First-principles data

[harmonic transition-state theory on r²SCAN+rVV10//rev-vdW-DF2] Ti(CH2)Cl3* → TiCl3* + CH2* on Al-terminated Al3Ti(110) (remark: the same calculation in rev-vdW-DF2 missed its lab check on barriers; may include the slab's own magnetism): log10 of the reverse reaction rate per site in s⁻¹ at unit coverages and 300 °C = 6.0
[ωB97M-V//r²SCAN+rVV10] SnF4(001) slab, reaction Sn* + 4 F* + 2 pyridine(g) → Sn vacancy + SnF4(py)2(g) (py = pyridine) at a top Sn atom (originally bonded to 6 F), 1.65 nm² surface cell (remark: not checked against measurements): energy of the overall reaction per atom removed = 1.67 eV
[DFT (PBEsol)] Cu self-diffusion along the Σ13 (320)[001] symmetric tilt grain boundary in fcc Cu (remark: the same calculation in r2SCAN missed its lab check): Cu monovacancy formation energy = 0.23 eV, formation energy E_f of the Cu self-interstitial defect = 0.29 eV
[r²SCAN+rVV10] Si(001)-2×1 with H termination, reaction GeCl2(g) + H* → GeHCl2* (insertion in a surface bond) at a surface Ge atom next to Si, 2.36 nm² supercell (remark: not checked against measurements): adsorption energy E_ads of the reactant (negative = exothermic) = -0.67 eV, reaction energy ΔE (separated reactants → product) = -1.14 eV
[DFT (r2SCAN)] InGaZnO4 (P2/m), F on O's site, Ga and Zn ordered in rows, charge +1, on the O site with 1 Zn at 1.98 Å and 3 In at 2.15 to 2.17 Å, atom: O with 1 Zn at 2.02 Å and 3 In at 2.13 to 2.19 Å, 2.8 Å from the defect: ground-state partial charge on oxygen from Bader analysis = -1.27 e, Bader charge difference Δq of O (defective minus pristine crystal) = 0.01 e
[RPBE//rev-vdW-DF2] CCH2CH2CH(O)CHC adsorbed on the W(110) surface (remark: the same calculation in rev-vdW-DF2 missed its lab check): reaction energy to form it from the gases CH4, H2O and H2 = 5.53 eV
[ωB97X-D3(BJ)] gaseous GeFCl2⁻, singlet, anion of: dichlorofluorogermyl radical: zero point energy (ZPE) = 0.106 eV
[r²SCAN+rVV10] bare TiN(100) surface, reaction Mo(PhEt)2 → C16H19Mo* + H* (by C-H scission, with the H going to the surface's N; Mo(PhEt)2 = bis(ethylbenzene)molybdenum), 1.16 nm² supercell (remark: crowded by its periodic images): d_TS(H–N) of the bond formed in the reaction = 1.25 angstrom, C–H separation at the saddle point for the bond that breaks = 1.49 angstrom, lower limit of the transition-state imaginary frequency = 1175 1/cm
[r²SCAN on HSE06 geometries] wurtzite ZnO (P63mc), Sn on Zn's site next to a vacancy of Zn, charge +2, spin 1, about Cs symmetry, nucleus: Zn with 4 O at 1.94 to 2.02 Å, 2.02 Å from the atom with the most spin, mean of 2 alike: quadrupole coupling constant of ⁶⁷Zn = 12.5 MHz, spin density integrated over the atom's Voronoi cell = 0.015 electrons
[r²SCAN ΔSCF] metal-insulator-metal stack of amorphous HfO2 and amorphous SiO2 with TiN(001) electrodes (oxygen excess of 1.7 nm⁻²), Ti atom (bonded to 1 F at 1.98 Å and 5 N at 2.03 to 2.22 Å; bonded to the added F; in the electrode's outer plane against the amorphous HfO2) at interstitial F (1.8 Å into the amorphous HfO2 from the electrode's outer plane) in a stack (remark: atoms' shifts narrowly missed their lab check; one small model of the interface; includes a wider rearrangement of the stack): titanium 2p3/2 photoelectron binding energy E_b below the Fermi level, calibrated to one experimental reference line = 455.35 eV, E_B(Ti 2p) − mean E_B(Ti 2p, defect-free electrode interior) = 0.22 eV
[r²SCAN+rVV10//rev-vdW-DF2] dissociation of adsorbed CHCC into CCC* and H* on Al-terminated Al3Ta(110) (remark: not checked against measurements): energy of reaction with all species adsorbed separately = 0.42 eV
[PBEsol ΔSCF on r²SCAN+rVV10 geometries] bare NiSi (010) substrate (Pnma axes, b < a, c), Si atom (in H7NSi3; bonded to 2 H and N, and to Ni of the surface) of reacted trisilylamine (split into H7NSi3 (on Ni and Si), H (on Si) and H (on Ni)), 0.89 nm⁻² coverage (remark: its lab check passed, but had no case like this; the thin slab distorts; the surface is metastable, as it has a lower form; other products may be lower): binding energy of the Si 2p3/2 photoemission line (zero at the Fermi level, calibrated using one measured line) = 100.37 eV, binding energy offset of the silicon 2p3/2 photoemission peak from the substrate's own peak = 0.60 eV
[r²SCAN+rVV10] free-standing HfO2 slab (parent phase: polar orthorhombic Pca21, orientation: (001), cation layers: 6), polar axis c, 1×2 cell, with 2 × (OH⁻ added on the positive face and H⁺ added on the negative face), doped with 1 La for Hf and 1 interstitial H per 52 Å² cell, dopants in the outermost cation layer at the polarization's positive face (remark: not checked against measurements; includes a lasting rearrangement of the host; sensitive to the arrangement of H; the k-mesh can miss a band edge): IE (positive polar face) = 6.34 eV, IP (P⁻ surface) = 5.65 eV, electron affinity E_vac − E_C on the side with positive bound polarization charge = 2.34 eV, electron affinity χ of the negatively poled surface = 1.65 eV, theoretical band gap (counting any surface states) = 4.0 eV
[rev-vdW-DF2] the reaction CH3CH2CH2C* → CH3CH2CHC* + H* on Si-terminated tetragonal WSi2(112) (remark: this method missed its lab check): forward activation barrier from the adsorbed reactant = 1.10 eV
[DFT (r2SCAN)] amorphous In-Ga oxide (In:Ga = 3:1), O atom (bonded to 2 In and 2 Ga at 1.85 to 2.60 Å), defect-free, quenched sample 4 (remark: such values missed their lab check; a learned potential made the glass): ¹⁷O C_Q = 2.82 MHz, quadrupolar asymmetry parameter η_Q = 0.46
[LAK on r²SCAN geometries] a-In–Ga–Zn–O with cation ratio In:Ga:Zn = 4:1:1, O atom (bonded to 2 In and 1 Ga at 1.80 to 2.14 Å), undefected host, quenched structure no. 4 (remark: such values missed their lab check; a learned potential made the glass): ¹⁷O C_Q = 4.66 MHz